Compound, Case, Theory, Remark, Change in conduction band offset at the top electrode relative to the stoichiometric interface [eV]
a shorted capacitor of wurtzite AlN (0001) between Ti-ended TiN(111) electrodes, "8 cation planes thick, rock-salt TiN strained to fit the film, abrupt single-domain model, with 1 N added for each outermost cation at its top interface, polarized away from the top interface", LDA on r2SCAN+rVV10 geometries, not checked against measurements; an electrode reconstructed; sensitive to spin in the reference capacitor, 1.54
Pt(111)/wz-Al0.67Sc0.33N(0001)/Pt(111) heterostructure under short-circuit conditions, "8 cation planes thick, ordered alloy (minority cations in zigzag chains), epitaxially strained fcc Pt, ideally abrupt interfaces, single polar domain, Ga replacing 100% of the film's outermost cations at the top interface, P down, away from the top interface", PBEsol on r2SCAN+rVV10 geometries, not checked against measurements, -0.22